First-principles data

According to mBEEF, KVS2O8 (C2/m, no. 12) (remark: doubtful: it includes the strain energy of another functional's geometry) has a formation energy per atom of -2.06 eV atom⁻¹.
At the BEEF-vdW level, HfPd2Te3Se3 (P3m1, no. 156) (remark: doubtful: it includes the strain energy of another functional's geometry) shows a formation energy per atom of -0.49 eV atom⁻¹.
At the vdW-DF3-opt2 level, Sr3Ga (P4/mmm) (remark: doubtful: it includes the strain energy of another functional's geometry) shows a formation energy per atom of -0.21 eV atom⁻¹.
According to SevenNet-0 (machine-learned potential), BeLi2F4 (I-42m, no. 121) has a formation energy per atom of -2.99 eV atom⁻¹. In experiments on BeLi2F4 (R-3), the formation enthalpy is -544.25 kcal/mol (298 K).
At the r²SCAN level, Pd3AuIn5Sn3 (Cm, no. 8) shows a formation energy per atom of -0.40 eV atom⁻¹.
According to MS-B86bl, anatase-type tin(IV) oxide has a formation energy per atom of -1.49 eV atom⁻¹. Experimentally, SnO2 (P42/mnm) has a formation enthalpy of -577.6 kJ/mol (298 K).
At the r²SCAN level, WPt4 (I4/m, no. 87) (remark: doubtful: it includes the strain energy of another functional's geometry) shows a formation energy per atom of -0.27 eV atom⁻¹.
According to GGA-PBEsol, La4Ir3Ge (Pmm2, no. 25) has a formation energy per atom of -0.66 eV atom⁻¹.
At the MACE-MPA-0 (machine-learned potential) level, Cu3AsSeS3 (Aem2, no. 39) shows a formation energy per atom of -0.19 eV atom⁻¹.
At the SevenNet-l3i5 (machine-learned potential) level, LuNi2 Laves phase shows a formation energy per atom of -0.53 eV atom⁻¹.
At the r²SCAN level, MgCuAs (I41md, no. 109) shows a formation energy per atom of -0.27 eV atom⁻¹.
At the GGA-PBEsol level, Ga2GeTe4 (I-4m2, no. 119) shows a formation energy per atom of -0.08 eV atom⁻¹.